With r2SCAN, we obtain for an Au interstitial (Au_i) in fluorite calcium fluoride a distance from the Au atom to its nearest neighbour, F (charge +1) of 2.41 Å.